DFT results

Formula; Case; Theory; Remark; Isotropic hyperfine coupling constant a_iso for ¹¹⁵In [MHz]; ¹¹⁵In dipolar hyperfine coupling T (A∥ = A_iso + 2T) [MHz]
cubic In₂O₃; Pd_{In} defect, charge 0, spin 1/2, on the In site with 6 O at a mean 2.18 Å, about Ci symmetry, nucleus: In with 6 O at 2.12 to 2.23 Å, 3.81 Å from the atom with the most spin, mean of 2 alike; HSE06; the isotropic part lacks core polarization; 7.47; 0.40